Computed values

Formula; System; Theory; Remark; Result
α-cristobalite SiO2(101) with 4.9 single Si-OH groups per nm²; "reaction Zn-O-H* + Hf(NMe2)4 → Zn-O-Hf(NMe2)3* + HNMe2 (next cycle's ligand exchange; following O-H* + ZnMe2 → O-ZnMe* + CH4 and then O-ZnMe* + H2O → O-Zn(OH)* + CH4; the grafted Zn is bonded to one O and one OH of the surface), 1.63 nm² supercell"; transition-state theory on ωB97M-V//r2SCAN+rVV10; "r2SCAN+rVV10 missed its lab check on barriers; a barrierless path may exist; a lower path may exist; the products lie above the transition state"; "log10(k/s⁻¹) from the adsorbed state at 100 °C 6.7; log10(k/s⁻¹) from the adsorbed state at 200 °C 8.1; log10(k/s⁻¹) from the adsorbed state at 300 °C 8.9; log10(k/s⁻¹) from the adsorbed state at 400 °C 9.5"
otherwise H-covered Si(001)-2×1; "reaction C2H5* → H* + C2H4(g) (β-hydride elimination; the group's β H atom goes to the Si atom that bore the alkyl) at the two atoms of one dimer (Si-C2H5 and Si-H), 2.36 nm² cell"; transition-state theory on ωB97M-V//r2SCAN+rVV10 with a CCSD(T) cluster correction; not checked against measurements; "log10 of the rate constant in s⁻¹ at 400 °C -14.4; log10 of the rate constant in s⁻¹ at 600 °C -8.0; log10 of the rate constant in s⁻¹ at 800 °C -4.0; log10 of the rate constant in s⁻¹ at 1000 °C -1.2"
Si(001)-(2×1) with all other surface sites capped by H; "reaction AsH3(g) → AsH2* + H* (dissociative adsorption; AsH2 goes to the Si atom and H to the Ge atom) at the two atoms of one dimer (bare Si and bare Ge), 2.36 nm² supercell"; transition-state theory on ωB97M-V//r2SCAN+rVV10; r2SCAN+rVV10 missed its lab check on barriers; "log10(k/s⁻¹) from the adsorbed state at 800 °C 9.0; log10(k/s⁻¹) from the adsorbed state at 1000 °C 9.5"